First-principles data

Q: What does DFT (r2SCAN) give for Pt diffusion via vacancies in OsAl [Pm-3m] (on Al's site, paired with a vacancy of Al) (remark: not checked against measurements; a lower, disordered structure isn't counted; in the lowest pair an atom of Os has filled the Al vacancy and left its own site empty)?
A: The solute-vacancy binding energy (positive if they attract) is 0.66 eV.

Task: estimate the RPBE on r²SCAN geometries result for Ti migration by the vacancy mechanism in Au [Fm-3m] (on Au's site, paired with a vacancy of Au) (remark: not checked against measurements; a moment differs between the k-meshes).
Answer: solute-vacancy binding energy (positive if they attract) 0.04 eV

Q: What does optB86b-vdW on r²SCAN geometries give for Zr diffusion via vacancies in molybdenum phosphide [P-6m2] (on Mo's site, paired with a vacancy of Mo) (remark: not checked against measurements; a structure wasn't relaxed in its final electronic state)?
A: The solute-vacancy binding energy (positive if they attract) is 0.04 eV.

Task: estimate the RPBE on r²SCAN geometries result for Co diffusion via vacancies in platinum dialuminide [Fm-3m] (on Al's site, paired with a vacancy of Al) (remark: not checked against measurements).
Answer: solute-vacancy binding energy (positive if they attract) 0.30 eV